Simulation summary

MgZnCd4O6 in Cm was studied in LAK (remark: doubtful: it includes the strain energy of another functional's geometry), where its formation energy referenced to the P31m phases of Mg5ZnO6 and ZnCd5O6 equals -4.507 meV per atom.